DFT results

## Bi3O2F5 (Pnma)
r2SCAN + SOC results
valence-band spin splitting: 0.00 meV
coefficient α of the SOC-induced valence-band spin splitting: 0.00 eV Å
spin-orbit-induced spin splitting in the conduction band: 0.00 meV
spin-splitting coefficient α_CB: 0.00 eV Å